Simulation summary

BaAlSi4O3N5 (Cmc21, no. 36) by r2SCAN => wavenumber ν̃ of the most intense IR line 875 cm^-1, absolute infrared intensity of the most intense band 2059 km/mol, total infrared absorption intensity 13964 km/mol, highest polar longitudinal optical phonon frequency 1193 cm^-1